Calculated properties

Calculations on the H3CO–Si(O)(O)–Si–CH3 surface dimer under +2% strain with GGA-PBE yield a strain and steric energy penalty of 0.68 eV per dimer and an ionization energy E_I of 3.66 eV.